Q: What does r2SCAN+U+rVV10 give for triclinic (VO)2(PO4)2·H2O (P-1)?
A: The cell volume per atom is 12.3 Å³ per atom.

Task: estimate the DFT (r2SCAN) result for hexagonal tungsten carbide (20-21) (P-6m2).
Answer: E_surf 3.92 J m⁻²
As measured, WC (P-6m2) has a mean surface energy of 2.8 J/m².

Task: estimate the the study of adsorption in HSE06+D4 (starting from r2SCAN's structures) result for the (0001) surface of NiPd2Si6 (P-3m1).
Answer: CO adsorption energy (HSE06+D4) -0.66 eV

Q: What does DFT (LDA) give for monoclinic Zn24S23 (Pm)?
A: The density is 4.41 g/cm³.

Task: estimate the DFT (r2SCAN) result for monoclinic Li60AgNb11O60 (P2/m).
Answer: cell volume per atom 9.7 Å³ per atom

Task: estimate the DFT (r2SCAN) result for orthorhombic KTaB2O6 (Pna21).
Answer: net spin moment 0.00 μ_B/atom

Q: What does DFT (r2SCAN) give for monoclinic La47ScNi15N (Cm)?
A: The cell volume per atom is 30.2 Å³ per atom.

Q: What does DFT (r2SCAN) give for the (111) surface of Rh2FeIn (Fm-3m)?
A: The E_surf is 2.00 J m⁻².

Task: estimate the DFT (r2SCAN) result for tetragonal CsHf3Ru3Ir8Sb2 (P4/mmm).
Answer: density 14.20 g/cm³, energy relative to the most stable decomposition products 128 meV/atom, cohesion energy 6.48 eV per atom and DOS(E_F) 0.79 per eV per atom

Q: What does DFT (r2SCAN) give for cubic NiAu6Zn (Fm-3m)?
A: The cell volume per atom is 16.2 Å³ per atom.

Q: What does DFT (r2SCAN) give for tetragonal ordered Hg0.25Cd0.75Ge0.5Si0.5P2 (P-4)?
A: The cell volume per atom is 21.8 Å³ per atom.

Task: estimate the r2SCAN+rVV10 result for SrY2Te4 (I-42d).
Answer: density 5.99 g/cm³, energy relative to the most stable decomposition products 72 meV/atom and cohesion energy 4.67 eV per atom